Calculated properties

the Fe-Pt-Al compound FePtAl in Cmcm, #63 was studied in DFT (r2SCAN), where its plasma frequency equals 5.25 eV, its rms Fermi velocity equals 6.21 ×10⁵ m/s, its resistivity times mean free path equals 12.9 ×10⁻¹⁶ Ω m², its lowest plasma frequency equals 3.71 eV, its highest plasma frequency equals 6.46 eV and its resistivity times mean free path along best axis equals 8.97 ×10⁻¹⁶ Ω m².